When a neutral Re atom interacting with a neutral Os atom in vacuum (lowest electronic state found, relative to the separate atoms) is calculated with scalar-relativistic Hartree-Fock (remark: not checked against measurements; lacks spin-orbit coupling, which matters here), the V(r = 1.1 Å) is 174.8 eV, the V(r = 1.2 Å) is 107.2 eV, the V(r = 1.3 Å) is 65.36 eV, the V(r = 1.4 Å) is 39.82 eV, the V(r = 1.5 Å) is 24.44 eV and the V(r = 1.6 Å) is 15.33 eV.